Calculated properties

Calculations on a freestanding HfO$_2$ membrane with (001) faces and 6 cation layers, derived from the antipolar orthorhombic Pbca polymorph (10.0 × 5.2 × 5.0 Å cell setting, +3% equibiaxial strain, adsorbate-free) with r2SCAN+rVV10 (remark: not checked against measurements) yield a mean bond length of surface oxygen with 2 cation neighbours of 1.97 angstrom, a mean QTAIM charge of surface O with 2 nearest-neighbour cations of -1.23 e, a mean bond length of surface oxygen with 3 cation neighbours of 2.10 angstrom and a mean QTAIM charge of surface O with 3 nearest-neighbour cations of -1.29 e.
With r2SCAN+rVV10, we obtain for a free-standing (011) film of 8 cation layers cut from monoclinic (P21/c) ZrO2 (1×2 cell, bare) (remark: not checked against measurements) a mean bond length of surface oxygen with 2 cation neighbours of 1.98 angstrom, a mean QTAIM charge of surface O with 2 nearest-neighbour cations of -1.21 e, a mean bond length of surface oxygen with 3 cation neighbours of 2.14 angstrom and a mean QTAIM charge of surface O with 3 nearest-neighbour cations of -1.33 e.
With r2SCAN+rVV10, we obtain for a slab model of the monoclinic Hf$_{0.5}$Zr$_{0.5}$O$_2$ ($\bar{1}$11) surface (P21/c, free-standing, 5 cation layers) (Hf and Zr occupying alternate planes, O adatoms in a peroxide configuration, 1 per side per 44 Å² surface cell) (remark: not checked against measurements) a ⟨M–O⟩ bond length of 2-coordinated O at the lower-vacuum-level termination of 1.98 angstrom, a ⟨q$_{Bader}$⟩ of O bound to 2 cations at the lower-E$_{vac}$ surface of -1.20 e, a ⟨M–O⟩ bond length of 3-coordinated O at the lower-vacuum-level termination of 2.10 angstrom, a ⟨q$_{Bader}$⟩ of O bound to 3 cations at the lower-E$_{vac}$ surface of -1.31 e, a ⟨M–O⟩ bond length of 4-coordinated O at the lower-vacuum-level termination of 2.21 angstrom and a ⟨q$_{Bader}$⟩ of O bound to 4 cations at the lower-E$_{vac}$ surface of -1.36 e.
With r2SCAN+rVV10, we obtain for a freestanding anatase-phase (I41/amd) TiO$_2$ nanosheet with (110) faces and 12 cation layers (pristine surface) (remark: not checked against measurements) a mean bond length of surface oxygen with 2 cation neighbours of 1.85 angstrom, a mean QTAIM charge of surface O with 2 nearest-neighbour cations of -1.08 e, a mean bond length of surface oxygen with 3 cation neighbours of 1.95 angstrom and a mean QTAIM charge of surface O with 3 nearest-neighbour cations of -1.17 e.
With r2SCAN+rVV10, we obtain for free-standing α-Al$_2$O$_3$ in the corundum structure (R$\bar{3}$c, (10$\bar{1}$0) slab, thickness = 9 cation layers) (pristine surface, indexed using lattice parameters 4.8, 4.8 and 13.0 Å) (remark: not checked against measurements) a mean bond length of surface oxygen with 2 cation neighbours of 1.76 angstrom, a mean QTAIM charge of surface O with 2 nearest-neighbour cations of -1.63 e, a mean bond length of surface oxygen with 3 cation neighbours of 1.88 angstrom and a mean QTAIM charge of surface O with 3 nearest-neighbour cations of -1.66 e.
With r2SCAN+rVV10, we obtain for a free-standing rutile (P42/mnm) SnO$_2$(110) slab with 4 cation layers (uncapped, biaxial strain: +2%) (remark: not checked against measurements) a mean bond length of surface oxygen with 2 cation neighbours of 1.99 angstrom, a mean QTAIM charge of surface O with 2 nearest-neighbour cations of -1.19 e, a mean bond length of surface oxygen with 3 cation neighbours of 2.11 angstrom and a mean QTAIM charge of surface O with 3 nearest-neighbour cations of -1.24 e.
With r2SCAN+rVV10, we obtain for free-standing GeO$_2$(001) (α-PbO$_2$-type parent phase, Pbcn, No. 60, thickness of 5 cation layers) (pristine surface, indexed using lattice parameters 4.3, 5.3 and 4.8 Å) (remark: not checked against measurements) a mean bond length of surface oxygen with 2 cation neighbours of 1.77 angstrom, a mean QTAIM charge of surface O with 2 nearest-neighbour cations of -1.18 e, a mean bond length of surface oxygen with 3 cation neighbours of 1.90 angstrom and a mean QTAIM charge of surface O with 3 nearest-neighbour cations of -1.27 e.